First-principles data

According to r2SCAN meta-GGA, the Ti-Ti pair (Ti on Al's site) in AlRu (No. 221) (CsCl-type, supercell with 108 lattice sites) has a distance between the two titanium atoms in the most energetically favorable arrangement found of 4.24 Å.

At the HSE06 hybrid DFT level, a vacancy on the O sublattice neighboring Ba on the Hf site in m-HfO₂ (lowest-energy configuration for each charge state) (remark: not checked against measurements) shows an acceptor ionization energy (0/-) of 4.67 eV, a pressure coefficient of ε(0/-1) − E_V of 11 meV/GPa and a pressure coefficient of the energy separation from the (0/-1) level up to the CBM of -10 meV/GPa.

At the ωB97M-V//r²SCAN+rVV10 level, the reaction Zn* + 2 F* + 2 CH3CN(g) → Zn vacancy + ZnF2(CH3CN)2(g) at a top Zn atom (originally bonded to 5 F) on (110) facet of ZnF₂ (surface unit cell of 1.65 nm²) (remark: not checked against measurements) shows an energy of the overall reaction per atom removed of 2.74 eV.

At the r²SCAN ΔSCF level, a vacancy of Te next to a vacancy of Te in zinc-blende CdTe (F-43m) (charge +2, atom: Cd with 3 Te at 2.74 to 2.78 Å, 3.6 Å from the defect) (remark: such values missed their lab check, which had only other elements) shows a Cd 3d BE shift vs. pristine crystal of 0.98 eV, an initial-state term of ΔE_B(Cd 3d) (defective minus perfect crystal) of 0.91 eV and a final-state contribution to the Cd 3d core-level shift relative to the perfect crystal of 0.07 eV.